First-principles data

Formula	Space group	Case	Method	Result
beta-BeO	-	+3% axial strain in the [100] direction	Tersoff (force field)	energy difference ΔE with respect to the unstrained lattice 7.886 meV per atom; uniaxial stress (tension positive) 10.35 GPa
Sr2CaGaN3	No. 123	applied [110]–[001] shear of +5.4%	PBEsol	energy difference ΔE with respect to the unstrained lattice 5.370 meV per atom; shear stress 1.791 GPa
wolframite-type InVO4	No. 13	biaxially strained by +3% in the (001) plane, cell otherwise fixed	r²SCAN	energy difference ΔE with respect to the unstrained lattice 22.25 meV per atom; mean in-plane stress (negative in compression) 9.816 GPa
Al3GaP2As2	No. 38	+1.6% axial strain in the [100] direction	r2SCAN+D3(BJ)	energy difference ΔE with respect to the unstrained lattice 2.173 meV per atom; uniaxial stress (tension positive) 2.022 GPa